Q: What does DSH give for Ga substituting for Zr in ZrSiO4 in I41/amd (1 in 6) (remark: doubtful: the moment doesn't fit the electron count, so bands are partly filled on this k-mesh)?
A: The theoretical maximum bandgap in the neighbourhood of the Fermi energy is 5.830 eV, the theoretical energy separation between the highest filled and lowest empty states is 0.000 eV, the total spin moment per cell is 0.750 μB and the largest single-site spin moment (m_max) is 0.097 μB.
Experimentally, undoped ZrSiO4 (body-centred tetragonal, I41/amd) has a band gap of 6.5 eV (approximate).

Q: What does MACE-MPA-0 (machine-learned potential) give for Ti4MoC4 in I4/m?
A: The cell volume per atom is 11.2 Å^3/atom.

Task: estimate the rSCAN result for Hg2Be3Se3Te2 in Cm.
Answer: absorption edge at α = 10 μm⁻¹ 2.255 eV, power reflection coefficient at 589 nm 29.94 %, n at 589 nm 3.387, 589 nm extinction coefficient 0.305, n at 193 nm 2.117 and 193 nm extinction coefficient 2.329

Q: What does DFT-PBEsol give for Sc4HfTiO10 in Amm2?
A: The cell volume per atom is 12.8 Å^3/atom.

Q: What does DFT-r2SCAN give for a Se dopant on a S site (4-fold site) in RuCo8S8 in I4/mmm (1 in every 16 substituted)?
A: The DOS within ~0.4 eV of E_F is 0.523 states/eV per atom.

Task: estimate the rev-vdW-DF2 result for a freestanding sheet of As5P in Aem2 (1L nanosheet).
Answer: energy of cleavage 0.52 J/m^2

Q: What does DFT-r2SCAN give for Zr2Nb3TaGe4 in Pm?
A: The crystal density is 8.872 g/cc, the nearest-neighbor distance averaged over all atoms is 2.636 Å, the unit-cell edge length a is 6.958 Å, the length of lattice vector b is 3.598 Å, the c-axis length is 6.973 Å and the lattice parameter β (conventional cell) is 90.37 degrees.

Q: What does PBEsol+DMFT give for hcp Fe in P63/mmc?
A: The largest long-lived d-shell local moment in the paramagnetic state is 0.325 μB and the maximum equal-time d-shell moment is 1.855 μB.